Simulation summary

LaOSn (101) [P4/nmm], top layer Sn, then O | r2SCAN | surface energy per unit area 0.67 J/m^2
Ba2In4PdPt (100) [Amm2], top layer half a layer of In, then In and BaPt and, on the other side, top layer half a layer of In, then BaPd | r2SCAN | avg. surface energy γ_s 0.84 J/m^2 | tensile surface stress averaged over both faces and all in-plane directions 0.5 N/m
Ag2Ta4O11 [R-3c], Sr on Ag's site, in equilibrium with the phases into which the crystal would decompose | r2SCAN with HSE06 band edges (remark: further charges may be stable) | formation energy ΔE_f with the Fermi level at the center of the bandgap 0.55 eV
Cu2S2SiTe2Zn (100) [C2], top layer half a layer of Cu, then Te, from the bulk band edges | HSE06 | electron affinity χ 3.26 eV
AgNbRb2S4 [Fddd], Rb-on-Ag antisite, growth conditions giving the lowest defect formation energy | r2SCAN+rVV10 with HSE06 band edges | formation energy ΔE_f with the Fermi level at the center of the bandgap 1.90 eV
cubic TeZn, Te vacancy next to an Al substitutional on Zn | r2SCAN (remark: the host may rearrange around Al_Zn–v_Te(-1); Al_Zn–v_Te can rearrange into a lower defect) | (1+/1-) CTL above the VBM 1.05 eV
F6RhSc [R-3], native Rh interstitial | DD-RSH-CAM (remark: further charges may be stable) | (0/1-) CTL above the VBM 7.71 eV | (0/1-) CTL below the CBM 0.50 eV
CuGa2Ti (111) [P4/mmm], top layer CuGa2Ti, then CuGa2Ti | r2SCAN | Δz of surface Ti (positive away from the slab center) -0.13 Å | Δz of surface Cu (positive away from the slab center) -0.01 Å | Δz of surface Ga (positive away from the slab center) 0.16 Å
F6PtZn [R-3], Li substitutional on Zn | r2SCAN with HSE06 band edges (remark: further charges may be stable) | free-to-bound emission linewidth at 300 K (electron capture in charge state 0) 0.60 eV
AgFeS2 (101) [I-42d], top layer Ag, then S, from the bulk band edges | r2SCAN | VBM depth below vacuum 5.89 eV
θ-Al2O3, interstitial Zn (Zn_i) diffusion, +2 charge state | RPA+ on HSE06's orbitals (remark: this method missed its lab check) | migration energy barrier in the [0 1 0] direction 0.94 eV
B8 MgTe, Co substitutional on Mg | HSE06 | (0/1-) CTL above the VBM 1.16 eV | (0/1-) CTL below the CBM 0.35 eV
Al6O11Sr2 [Pnnm], H interstitial, growth conditions giving the lowest defect formation energy | r2SCAN with HSE06 band edges | formation energy ΔE_f with the Fermi level at the center of the bandgap 1.53 eV
pyrite-type GeN2, Si substitutional on N | HSE06 | (2+/1+) CTL above the VBM 0.09 eV | (2+/1+) CTL below the CBM 3.76 eV | (1+/0) CTL above the VBM 0.66 eV | (1+/0) CTL below the CBM 3.20 eV | (0/1-) CTL above the VBM 0.93 eV | (0/1-) CTL below the CBM 2.93 eV
Ba1.5Ca0.5CuO3 [Immm], random-alloy phase | HSE06 | calculated E_gap 2.64 eV
Ca0.875Y0.125VO3 [Pnma], random-alloy phase | r2SCAN+U | mixing enthalpy ΔH_mix -7.2 meV/atom | regular solution parameter Ω -0.328 eV per shared site | total spin moment per atom 0.00 μ_B/atom | mass density 4.46 g/cm³ | unit-cell volume increase over the Vegard value -0.2 %
Ga7Pd3 (100) [Im-3m], top layer Pd4Ga4, then PdGa4 and, on the other side, top layer PdGa4, then 2 Ga | r2SCAN | avg. surface energy γ_s 1.19 J/m^2 | tensile surface stress averaged over both faces and all in-plane directions 0.1 N/m
antifluorite Mg2Si, Cu substitutional on Mg | r2SCAN with HSE06 band edges | number of unpaired electrons (q = 0) 1 | number of unpaired electrons (q = -1) 0.00
Y6MnGe2S14 [P3] | r2SCAN | distance to the convex hull 0.0 meV/atom | atomisation energy per atom 5.13 eV/atom | mass density 4.03 g/cm³ [measured: Y6MnGe2S14 (hexagonal, P63): density = 4.11 g/cm³ (calculated from X-ray cell)]
Cu2FeS4Sn (001) [P-42m], top layer half a layer of Cu, then 2 S | r2SCAN | m_loc of the uppermost Fe sites 3.26 Bohr magnetons
wolframite InNbO4, vanadium substitutional on Nb | r2SCAN with HSE06 band edges | zero-phonon transition energy for hole capture by the q = -1 defect 3.35 eV | reorganisation energy λ for hole capture by a centre of charge -1 0.81 eV | average phonon energy ⟨ħω⟩ for hole trapping at a defect of charge -1 77 meV | Huang–Rhys factor S (lower bound, hole capture, q = -1) 10.5 | ΔE_b (classical, nonradiative hole capture, q = -1) 2.00 eV | peak emission energy E_em for hole capture at charge -1 (if radiative) 2.54 eV
B33 PdZr (021), top layer Pd, then Zr | r2SCAN | Δz of surface Pd (positive away from the slab center) -0.11 Å
anatase O2Ti, interstitial Sb (Sb_i) diffusion, +5 charge state | r2SCAN (remark: In r2SCAN a form with the displaced host atom further from the guest, or the host further rearranged, lies up to 0.4 eV below the lowest compact form) | migration barrier for 3D percolation 2.17 eV
cubic quadruple perovskite LaMn7O12 (110), top layer 2 O, then Mn4O2 | r2SCAN | work function φ 5.29 eV